First-principles data

## (11-20)-oriented ZrSc2N2 surface (R-3m), 11.2 Å thin film
PET-OMat-S (machine-learned potential) results
surface energy σ: 1.7 J/m²

## (010)-oriented Zn4Ca3 surface (Immm), 8.8 Å thin film
DFT (r2SCAN) results
surface energy σ: 0.9 J/m²

## (001)-oriented NiPd2VGe2 surface (P21/m), 14.4 Å thin film
DFT-PBEsol results
surface energy σ: 2.0 J/m²

## (010)-oriented ZnCd3S3Se surface (Cm), 6.1 Å thin film
hybrid DFT (HSE06) results
surface energy σ: 0.3 J/m²

## ZrTi5 (P-62m), (10-10) surface, 13.3 Å film
PET-OMAD-S (machine-learned potential) results
surface energy σ: 2.1 J/m²

## (110)-oriented Hf3Ca2O8 surface (C2/m), 10.9 Å thin film
N12 results
remark: doubtful: it includes the strain energy of another functional's geometry
surface energy σ: 1.1 J/m²

## (110)-oriented Mo3Ta2Ti surface (P4/mmm), 4.5 Å thin film
EAM (force field) results
surface energy σ: 2.0 J/m²

## (010)-oriented Sn3CuAu surface (P-1), 13.8 Å thin film
DFT-PBEsol results
surface energy σ: 0.5 J/m²